DFT results

According to MACE-MPA-0 (machine-learned potential), TaSiNi₁₂Ga₂ (#139) has a lowest optical phonon at the zone centre (negative if imaginary) of 109.9 cm⁻¹.
At the EAM (force field) level, FeNi₂ (#164) shows a lowest optical phonon at the zone centre (negative if imaginary) of 105.0 cm⁻¹.
According to DFT (r2SCAN), hexagonal K₃Bi (#194) has a lowest optical phonon at the zone centre (negative if imaginary) of 29.35 cm⁻¹.
At the rVV10 level, Al2TeSe4 (C2/m) shows a lowest optical phonon at the zone centre (negative if imaginary) of 53.03 cm⁻¹.
According to PET-OMat-S (machine-learned potential), CaCu4In2Sn (R-3m) has a lowest optical phonon at the zone centre (negative if imaginary) of 36.51 cm⁻¹.
According to DFT (PBEsol), Li₂CdSiS₂Se₂ (#42) has a lowest optical phonon at the zone centre (negative if imaginary) of 56.88 cm⁻¹, a mean electronic relative permittivity of 5.394 and a long-wavelength refractive index (mean over directions) of 2.322.
According to PET-OMat-S (machine-learned potential), ZnPb4S4Se (P1) has a lowest optical phonon at the zone centre (negative if imaginary) of 37.84 cm⁻¹.
At the PET-OMat-S (machine-learned potential) level, ZrAl2 (I41/amd) shows a lowest optical phonon at the zone centre (negative if imaginary) of 103.8 cm⁻¹.
At the EAM (force field) level, Fe₃CoPtNi (#99) (remark: doubtful: it relaxed to a cell whose proportions differ from the given one's by over 8%) shows a lowest optical phonon at the zone centre (negative if imaginary) of 108.2 cm⁻¹.
According to DFT (r2SCAN), RbGdSeS (#10) has a lowest optical phonon at the zone centre (negative if imaginary) of 52.02 cm⁻¹.
According to PET-MAD-S 1.6 (machine-learned potential), Ga3B3As4Bi2 (P3m1) has a lowest optical phonon at the zone centre (negative if imaginary) of 38.08 cm⁻¹.
At the GFN1-xTB (tight binding) level, In₂Ga₃As₅ (#44) shows a lowest optical phonon at the zone centre (negative if imaginary) of 19.60 cm⁻¹.